| compound | space group | method | sizes of the largest moments within atomic spheres (Cr) [μB] |
|---|---|---|---|
| In<sub>2</sub>CrF<sub>6</sub> | P-1 | hybrid DFT (HSE06) | 3.09 |